r²SCAN gives Fe₃Rh₅Si₂ [P4/mbm] an E_form of -0.33 eV/atom.

r²SCAN gives Zr2SbO6 [Cc] (no spin) an E_form of -2.96 eV/atom.

r²SCAN predicts that Pb₂TiReO₆ [C2/m] has an E_form of -1.96 eV/atom.

r2SCAN+U+rVV10 predicts that CoSnO₄ [P2/c] has an E_form of -1.33 eV/atom.

r²SCAN gives LaPd2Al3 [P6/mmm] an E_form of -0.88 eV/atom.

r²SCAN gives α-quartz GeO₂ [P3₂21] an E_form of -1.76 eV/atom. In experiments on GeO2 (P3221), the formation enthalpy is -131.7 kcal/mol (quartz type).

r²SCAN gives BaSrLaMnSiHF₄ [R3m] an E_form of -2.69 eV/atom.

GGA-PBEsol predicts that Ta2OsSi [P42/n] has an E_form of -0.51 eV/atom.

r²SCAN gives Ag₁₀W₃O₁₄ [P2] an E_form of -1.09 eV/atom.

r2SCAN+U gives VO₂·H₂O [C2/c] an E_form of -1.73 eV/atom.

r²SCAN gives Na2MgPb [P63/mmc] an E_form of -0.26 eV/atom.

r²SCAN gives HfInGa2 [I4/mmm] an E_form of -0.24 eV/atom.